| Crystal | Space group | Functional | Heat of formation [eV/atom] |
|---|---|---|---|
| CsAgPdCl6 | P312 | r2SCAN+rVV10 | -1.0 |
| hexagonal ZnNiOS | P6<sub>3</sub>mc, no. 186 | r²SCAN | -0.8 |
| Ca2Au3Zn | Pmm2 | r²SCAN | -0.7 |
| Sc5ZrGa6 | Cmmm | r²SCAN | -0.6 |